DFT results

crystal, space group, system, theory, remark, result
the gas-phase reaction SnCl3(StBu) → SnCl3 + StBu, -, -, PBE0-D3(BJ), -, Sn-S distance to the leaving ligand in the reactant 2.356 Å; total Wiberg-Mayer bond order to the leaving ligand 0.96; relaxed force constant of the bond that breaks 210 N/m; Bader charge on the leaving ligand in the reactant -0.27 e; electronic dissociation energy to unrelaxed fragments 282 kJ/mol
adsorbate-free Ir (111) facet, -, "reacted WOCl4 (split into Cl3OW (on Ir) and Cl (on Ir)), coverage = 0.98/nm2", r2SCAN on r2SCAN+rVV10 geometries, other products may be lower, work function with the adsorbate 5.33 eV
3C-SiC, -, "Fe at the C position (FeC), neutral, Fe relaxed off-center, resembling a vacancy-interstitial pair", DFT-r2SCAN, -, distance from Fe to Si (the 3 nearest Si among the neighbors of Fe and of its starting site) 2.06 Å; stretching force constant between Fe and Si (the 3 nearest Si among the neighbors of Fe and of its starting site) 15.0 eV/Å²; distance from Fe to C (the 3 nearest C among the neighbors of Fe and of its starting site) 2.23 Å; stretching force constant between Fe and C (the 3 nearest C among the neighbors of Fe and of its starting site) 3.1 eV/Å²; distance from Fe to Si (the 4th nearest Si among the neighbors of Fe and of its starting site) 2.82 Å; stretching force constant between Fe and Si (the 4th nearest Si among the neighbors of Fe and of its starting site) -3.7 eV/Å²
the 180° domain wall on (10-10) in wurtzite MgSe, -, "the zigzag inversion boundary IDB*, at +3% biaxial strain across the polar axis", r2SCAN+rVV10, -, mean bond length of Mg (inside a domain) 2.597 Å; mean bond length of Mg (at the wall) 2.597 Å; mean bond length of Mg (at the moving wall's transition state) 2.642 Å
Ge, Fd-3m, "in uniaxial strain normal to (111), lateral lattice held", HSE06 on r2SCAN geometries, "not checked against measurements; a rough estimate, from a coarse k-mesh", ideal strength in uniaxial strain (estimated at r2SCAN's peak strain) 14.9 GPa
bare (0001) face of ruthenium, -, "reaction Hf(NEtMe)4 → C12H31HfN4* + H* (by C-H scission; Hf(NEtMe)4 = tetrakis(ethylmethylamido)hafnium), slab cell with a surface area of 1.01 nm²", optB88-vdW//r2SCAN+rVV10, r2SCAN+rVV10 missed its lab check on barriers; crowded by its periodic images, activation barrier (from the adsorbed state) 0.47 eV; transition-state energy (relative to the separated reactants) -2.62 eV
diamond cubic Si, Fd-3m, "C-F pair (C(Si)–F(i)), q = -1", DFT-r2SCAN, such values missed their lab check; one k-point can split like atoms by about 0.3 eV; the frozen core may make Si's shifts 10 to 20% too large, initial-state Si 2p binding-energy shift from the perfect crystal (one atom 3.8 Å from the defect's centre) -0.46 eV; initial-state Si 2p binding-energy shift from the perfect crystal (one atom 3.9 Å from the defect's centre) -0.44 eV; initial-state Si 2p binding-energy shift from the perfect crystal (one atom 4.3 Å from the defect's centre) -0.31 eV; initial-state Si 2p binding-energy shift from the perfect crystal (mean over 3 atoms 4.6 Å from the defect's centre) -0.21 eV
"near-interface Si dangling-bond defect (two Ge neighbors, one O neighbor) in HfO2/SiO2/strained Si0.75Ge0.25(001) (lattice-matched in plane to Si)", -, "0.4 Å into the Si0.75Ge0.25 from interface 4, the lower (001) face of Si0.75Ge0.25 against SiO2, total charge 0, reaction: Si-H + HF → Si-F + H2", r2SCAN+rVV10 + transition-state theory with a kT/h prefactor, one path at one site in one model; not checked against measurements, log10 of the zero-point-corrected forward rate per second (at 125 °C) -10.1; log10 of the zero-point-corrected forward rate per second (at 400 °C) -0.5
zinc-blende GaAs, -, Zr at the Ga position (ZrGa), G₀W₀@r2SCAN + r2SCAN relaxation energies, "spin-orbit coupling matters here, and is left out; less sure for a partly filled d or f shell; not converged with the cell's size; not checked against measurements", transition level above valence band (+1/0) 1.22 eV
nickel incorporated at one aluminum lattice site in the surface plane of Al-terminated gamma-phase TiAl(110), -, indexed on the four-atom unit cell, RPBE on rescaled rev-vdW-DF2 geometries, the same calculation in rev-vdW-DF2 missed its lab check on pure metals, "substitution energy (Ni taken from ferromagnetic solid Ni, Al returned to solid Al) 0.25 eV; segregation energy (from the like site 5.5 Å deep, negative if this site is favored) -0.08 eV"
c-BN, -, "C at the B position (CB), uncharged, spin magnetic moment 1 μB", r2SCAN + T-matrix and Boltzmann transport, this method missed its lab check; leaves out scattering by the defect's spin or reorientation, threshold defect concentration (lowering the lattice thermal conductivity at 300 K by 10%) 2.2e+19 cm⁻³; threshold defect concentration (lowering the lattice thermal conductivity at 300 K by 50%) 3.5e+20 cm⁻³
A15 IrMo3, -, -, DFT-PBEsol, not checked against measurements; the lattice has imaginary phonons at 295 K in one or more functionals, ballistic conductance per area (across the (001) plane) 0.836 ×10¹⁵ S/m²; ballistic conductance per area (across the (110) plane) 0.923 ×10¹⁵ S/m²; ballistic conductance per area (across the (111) plane) 0.980 ×10¹⁵ S/m²; ballistic conductance per area (mean over all planes) 0.924 ×10¹⁵ S/m²
"He–Sb pair (neutral atoms, isolated)", -, "lowest state identified, spin-unrestricted SCF", scalar-relativistic r2SCAN, -, expectation value of S² (0.35 Å apart) 0.76; expectation value of S² (0.4 Å apart) 0.76; expectation value of S² (0.45 Å apart) 0.76; expectation value of S² (0.5 Å apart) 0.76; expectation value of S² (0.6 Å apart) 0.76; expectation value of S² (0.7 Å apart) 0.76
N2H4* → NH2NH* + H* on the N-terminated ε-TaN(10-11) surface, -, -, rev-vdW-DF2, -, N-H distance in the transition state (breaking bond) 1.31 Å; magnitude of the transition state's imaginary frequency (rigid slab) 1218 cm-1; net Bader charge on the adsorbate in the transition state -0.34 e; zero-point correction to the forward barrier -0.18 eV
the gas-phase dissociation SnH(OH)3⁻ → Sn(OH)3⁻ + H, -, -, ωB97M-V//ωB97X-D3(BJ), not checked against measurements, dissociation energy at 0 K 0.63 eV
"Hf(OEt)4 adsorbed on hydroxylated monoclinic ZrO2(-111), with 4.5 bridging OH per nm²", -, "adsorbed as the whole molecule, 0.56 per square nanometre", HSE06-D3//r2SCAN+rVV10, "not checked against measurements; counts from the monomer, though the vapour can be largely dimers; a bond of the surface opens", adsorption energy (negative if bound) -4.42 eV